Computed values

Calculations on the aqueous oxidation of the Si-Ge bond of Si(GeH3)(OH)2-GeH3 (a cluster model of SiGe) by H2O2 with HCl (3 further explicit waters, etchant at 1 mol/L, its parts already together, multistep oxidation) with ωB97M-V/SMD//B3LYP-D4 (remark: this method missed its lab check) yield a Gibbs energy of the reactant complex relative to the separated reactants (25 °C) of 11.2 kJ/mol, a Gibbs energy of the first transition state relative to the separated reactants (Si-O forms and H transfer, 25 °C) of 55.8 kJ/mol, a Gibbs energy of the intermediate relative to the separated reactants (adduct, 25 °C) of 48.6 kJ/mol, a Gibbs energy of the second transition state relative to the separated reactants (Ge-O forms, Si-Ge breaks, O-O breaks and H transfer, 25 °C) of 95.3 kJ/mol and a Gibbs energy of the product complex relative to the separated reactants (25 °C) of -469.5 kJ/mol.